Simulation summary

Q: What does DD-PBE0 on HSE06 geometries give for a Co_Hf center in hafnon (hafnium silicate) (Q = 0, S = 5/2, point group ~Cs)?
A: The net spin on all the Co atoms is 3.27 electrons, the net spin on all the Hf atoms is -0.01 electrons, the net spin on all the O atoms is 1.73 electrons and the net spin on all the Si atoms is 0.01 electrons.